Computed values

At the SevenNet-0 (machine-learned potential) level, the (100) surface of BaMgY2O5 [Immm] (3.8 Å film) shows a surface energy of 0.97 J/m².
According to PET-OMat-S (machine-learned potential), an Y2CoAl(110) slab [P4/mmm] (4.8 Å thick film) has a surface energy of 1.00 J/m².
At the r2SCAN+SOC level, a VMo6(0001) slab [R-3m] (6.3 Å thick film) shows a surface energy of 3.30 J/m².
According to DFT (PBEsol), a RhPt(110) slab [P4/nmm] (7.7 Å thick film) has a surface energy of 2.55 J/m².
According to HSE06 hybrid DFT, the (110) surface of Mg5ZnGa4 [P4/mmm] (4.7 Å film) (remark: doubtful: it includes the strain energy of another functional's geometry) has a surface energy of 0.64 J/m².
At the PET-OMat-S (machine-learned potential) level, a Rb2HgGeSe4(001) slab [I-42m] (13.8 Å thick film) shows a surface energy of 0.42 J/m².
According to HSE06 hybrid DFT, the (100) surface of Cd3Zn2Se2Te3 [Imm2] (8.7 Å film) has a surface energy of 0.22 J/m².
According to DFT (PBEsol), a ScInSe2(11-20) slab [R3m] (9.6 Å thick film) has a surface energy of 0.57 J/m².
At the PET-OMAD-S+D3(BJ) (machine-learned potential) level, the (11-20) surface of CsBr [P63/mmc] (12.4 Å film) shows a surface energy of 0.28 J/m².
At the DFT (PBEsol) level, a MgLaNO(100) slab [Pca2_1] (5.7 Å thick film) shows a surface energy of 0.71 J/m².
According to PET-OMAD-S (machine-learned potential), the (110) surface of La4YAu5 [P4/mmm] (7.8 Å film) has a surface energy of 0.74 J/m².
At the r2SCAN meta-GGA level, a ZnInGeAs3(010) slab [Cm] (8.2 Å thick film) shows a surface energy of 0.59 J/m².
At the BEEF-vdW level, a NiSiO3(001) slab [C2/c] (4.9 Å thick film) (remark: doubtful: it includes the strain energy of another functional's geometry) shows a surface energy of 1.15 J/m².
According to HSE06 hybrid DFT, an YSc2Sb3(100) slab [I4/mmm] (6.3 Å thick film) (remark: doubtful: it includes the strain energy of another functional's geometry) has a surface energy of 1.18 J/m².
According to DFT (PBEsol), a ScInAl2N4(010) slab [C2/m] (4.6 Å thick film) has a surface energy of 2.64 J/m².
At the DFT (PBEsol) level, a hexagonal LaBr3(0001) slab [P6_3/m] (15.6 Å thick film) shows a surface energy of 0.33 J/m².